{"compound": "V4CoOs3", "space_group": "Im-3m", "method": "OFR2", "remark": "doubtful: it includes the strain energy of another functional's geometry", "energy of formation [eV/atom]": -0.27}
{"compound": "rhombohedral PdPbF6", "space_group": "#166", "method": "HSE", "energy of formation [eV/atom]": -1.79}
{"compound": "rhombohedral GeBi2S4", "space_group": "#166", "method": "HSE", "remark": "doubtful: it includes the strain energy of another functional's geometry", "energy of formation [eV/atom]": -0.26}
{"compound": "V8AlGe2", "space_group": "C2/m", "method": "HSE", "remark": "doubtful: it includes the strain energy of another functional's geometry", "energy of formation [eV/atom]": -0.35}
{"compound": "orthorhombic Sc5AgSe4S4", "space_group": "#44", "method": "LDA", "remark": "doubtful: it includes the strain energy of another functional's geometry", "energy of formation [eV/atom]": -1.64}
{"compound": "δ-phase Y4Zr3O12", "method": "SevenNet-0+D3(BJ) (machine-learned potential)", "energy of formation [eV/atom]": -3.52}
{"compound": "monoclinic Ba3SrSnS5", "space_group": "#8", "method": "r²SCAN", "energy of formation [eV/atom]": -2.01}
{"compound": "orthorhombic magnesium orthogermanate", "space_group": "#55", "method": "MACE-MPA-0+D3(BJ) (machine-learned potential)", "energy of formation [eV/atom]": -2.52}
{"compound": "orthorhombic La3Ni", "space_group": "#62", "method": "AM05", "remark": "doubtful: it includes the strain energy of another functional's geometry", "energy of formation [eV/atom]": -0.10, "experiment": "formation enthalpy -52.1 kJ/mol"}
{"compound": "Au2Ag3Pd5Sn2", "space_group": "Cm", "method": "HSE", "energy of formation [eV/atom]": -0.29}
{"compound": "trigonal Pd6BC", "space_group": "#149", "method": "TM", "energy of formation [eV/atom]": -0.04}
{"compound": "CaPbO3", "space_group": "Pnma", "method": "PBEsol+D3(BJ)", "remark": "doubtful: it includes the strain energy of another functional's geometry", "energy of formation [eV/atom]": -1.96}
{"compound": "Ti2Mo3", "space_group": "R-3m", "method": "BEEF-vdW", "remark": "doubtful: it includes the strain energy of another functional's geometry", "energy of formation [eV/atom]": -0.14}
{"compound": "monoclinic Ga2Te2S3", "space_group": "#12", "method": "HSE06+D3(BJ)", "remark": "doubtful: it includes the strain energy of another functional's geometry", "energy of formation [eV/atom]": -0.40}
{"compound": "orthorhombic LaCo2SiN", "space_group": "#63", "method": "r²SCAN", "energy of formation [eV/atom]": -0.72}
{"compound": "hexagonal Cr4InAlC2", "space_group": "#187", "method": "HSE", "remark": "doubtful: it includes the strain energy of another functional's geometry", "energy of formation [eV/atom]": 0.46}